Simulation summary

HSE06 gives Cr substituting for Ge in HfGeO4 (I41/a) (1 in 4) a calculated width of the largest electronic gap close to EF of 3.643 eV, a calculated energy of the lowest unoccupied state relative to the highest occupied state of 3.643 eV, a total spin moment per cell of 2 Bohr magnetons and a maximum site-projected spin moment of 1.678 Bohr magnetons.

PET-MAD-S 1.6 (machine-learned potential) predicts that a neutral missing S atom (site 1 of 7) in HgCd7S7Se (#160) (48-site supercell, all Δμ = 0 relative to the elemental phases) has an E_f of 3.1 eV.

r2SCAN gives the FeSc3C4(010) surface (#71) (slab thickness = 6.5 Å) a mean nearest-neighbour (NN) spacing of 1.802 Å, an extent of the slab's atomic coordinates along the surface normal of 5.492 Å and a minimum interatomic distance of 1.336 Å.

GAM predicts that a neutral Fe vacancy in FePt2Ni (P4mm) (32-atom cell, from the pure elements) (remark: doubtful: it includes the strain energy of another functional's geometry) has an E_f of 2.1 eV.

r2SCAN gives vanadium-site La (site 3 of 3) in V5S8 (pentavanadium octasulfide) (#12) (1 out of 10) an energy of substitution of -1.5 eV.

LDA gives the (110) surface of Sr4ZnIn3 (P4/mmm) (11.1 Å film) (remark: doubtful) a DOS within ~0.2 eV of EF of 0.556 states/eV per atom.

PBEsol predicts that I substituting for Po in FrYPo2 (P63/mmc) (25% I) has a calculated energy of the lowest unoccupied state relative to the highest occupied state of 0.000 eV.

HSE06 predicts that Ga-site In (site 4 of 4) in Al2Ga4P3Sb3 (#156) (1 out of 12) (remark: doubtful: it includes the strain energy of another functional's geometry) has an energy of substitution of -0.1 eV.

HSE06 gives the ZnMg5(10-10) surface (#155) (slab thickness = 4.6 Å) a calculated band gap of 0.0 eV.

PBEsol gives Gd substituting for In in hexagonal InGaO3 (P63/mmc) (1 in 6) a unit-cell parameter a of 3.359 Å, a lattice parameter c of 11.99 Å, an average distance from the dopant site to its 6 nearest neighbors of 2.306 Å and a volume change per atom of 1.488 %.

HSE06 gives the CuPd3(10-10) surface (#194) (slab thickness = 9.3 Å) a calculated band gap of 0.0 eV.

HSE12s+SOC predicts that Ca2SrTe3 (#164) has an electron effective mass of 0.34 m₀.

PBEsol predicts that a neutral Ru-on-W antisite defect (site 3 of 3) in RuW5Ta6 (#71) (24-atom supercell) (remark: doubtful: it relaxed to a cell whose proportions differ from the given one's by over 8%) has a DOS within ~0.4 eV of EF of 0.494 states/eV per atom.

HISS gives Sn-site Pb in SnCdCu2S2Se2 (#42) (1 out of 4) a calculated energy of the lowest unoccupied state relative to the highest occupied state of 1.129 eV.

HSE06 predicts that vanadium-site Li in V2Ta Laves phase (#227) (1 out of 16) has an energy of substitution of 1.9 eV.

r2SCAN predicts that LaY3Bi2AsTe (C2/m) has a D_calc of 6.971 g/cc, a mean nearest-neighbour (NN) spacing of 3.075 Å, a unit-cell parameter a of 15.31 Å, a b-axis length of 8.820 Å, a lattice parameter c of 8.854 Å and a conventional-cell β of 125.1 °.